When V₂CrMo (space group No. 123) (on the lattice of V2CrMn) is calculated with PBEsol, the S-wave velocity of the polycrystalline material is 3.538 km s⁻¹ and the elastic Debye temperature θD is 523.0 K.